DFT results

Ta<sub>10</sub>W<sub>8</sub>CoRu (space group I4/mmm) was studied in HSE12s (remark: doubtful: it includes the strain energy of another functional's geometry), where its energy relative to the composition-weighted average of Ta<sub>5</sub>W<sub>4</sub>Ru and Ta<sub>5</sub>W<sub>4</sub>Co in their P4/mmm forms equals 10.34 meV/atom.